Simulation summary

- hexagonal yttrium indate (P6₃cm): DFT-LDA (remark: doubtful: it includes the strain energy of another functional's geometry) E_f -3.06 eV per atom
- PbSnSSe (Cm): r2SCAN meta-GGA E_f -0.55 eV per atom
- Ca₅AuZn₄ (P4/mmm): DFT (PBEsol) E_f -0.31 eV per atom
- SrCa₅Se₆ (P6̄2m): DFT-LDA (remark: doubtful: it includes the strain energy of another functional's geometry) E_f -2.06 eV per atom
- Ag₂Zn₂Sn (P4/mbm): DFT (PBEsol) E_f 0.03 eV per atom
- BaSr₃Pd (I4mm): HSE06 hybrid DFT (remark: doubtful: it includes the strain energy of another functional's geometry) E_f -0.34 eV per atom
- Rb₂SrZn₂Se₃S (Cm): DFT (PBEsol) E_f -1.18 eV per atom
- ordered Zn₀.₁₂₅Cd₀.₈₇₅S (Cm): BLYP (remark: doubtful: it includes the strain energy of another functional's geometry) E_f -0.72 eV per atom
- Ti₆Sn₂Pt (P6̄2m): DFT (PBEsol) E_f -0.48 eV per atom
- Cd₂HgTe₃ (Imm2): MS-PBEl (remark: doubtful: it includes the strain energy of another functional's geometry) E_f -0.37 eV per atom
- WRhPt (I4mm): PET-OMAD-S (machine-learned potential) E_f -0.25 eV per atom
- GaSi₃C₃N (Pm): DFT (PBEsol) E_f -0.37 eV per atom
- VW₃Ir₄ (Imm2): PET-OMat-S (machine-learned potential) E_f -0.24 eV per atom
- Mg3Ir2PdIn3 (P-62m): DFT (PBEsol) E_f -0.32 eV per atom
- Zr₅In₃ (Cmmm): r2SCAN+SOC E_f -0.33 eV per atom
- TaWAu (P4/nmm): HSE06 hybrid DFT (remark: doubtful: it includes the strain energy of another functional's geometry) E_f -0.04 eV per atom
- NaAlP₂Se₆ (C2), freestanding sheet, 1L: DFT-LDA (remark: doubtful: it includes the strain energy of another functional's geometry) E_f -0.45 eV per atom
- CaCuPtGe₂ (I4̄m2): DFT (PBEsol) E_f -0.59 eV per atom
- Sr3Ir2Ga4 (C2/m): HSE06 hybrid DFT (remark: doubtful: it includes the strain energy of another functional's geometry) E_f -0.50 eV per atom
- ordered Ba₁.₅Ca₀.₅PdO₃ (C2): r2SCAN meta-GGA E_f -2.24 eV per atom
- PtSnMoS₆ (P312): DFT-LDA (remark: doubtful: it includes the strain energy of another functional's geometry) E_f -0.51 eV per atom
- Au₅Ag₂ (C2/c): DFT (PBEsol) E_f -0.03 eV per atom
- LaRh₄Ge₂ (P4₂/mnm): r2SCAN meta-GGA E_f -0.72 eV per atom
- Sc₂Mo₂C₃ (C2/m): OFR2 (remark: doubtful: it includes the strain energy of another functional's geometry) E_f -0.58 eV per atom
- NaSrRhF6 (P312): HSE06 hybrid DFT E_f -2.85 eV per atom
- Ta₃Nb₄C₇ (R3̄m): optPBE-vdW (remark: doubtful: it includes the strain energy of another functional's geometry) E_f -0.67 eV per atom
- ScPdCu2Ni2 (Imm2): r2SCAN meta-GGA E_f -0.37 eV per atom
- ordered AlTa₀.₅Nb₀.₅O₄ (Cm): LAK (remark: doubtful: it includes the strain energy of another functional's geometry) E_f -3.17 eV per atom
- Hf3Zr4Sc5Co2Bi4 (Amm2): DFT (PBEsol) E_f -0.38 eV per atom
- MgPb₂Sn₃Te₆ (C2/m): AM05 (remark: doubtful: it includes the strain energy of another functional's geometry) E_f -0.38 eV per atom
- YNiAl₅ (P4/mmm): PET-OMat-S (machine-learned potential) E_f -0.46 eV per atom
- AlGa₂S₃ (Cm): r2SCAN meta-GGA (remark: doubtful: it includes the strain energy of another functional's geometry) E_f -0.85 eV per atom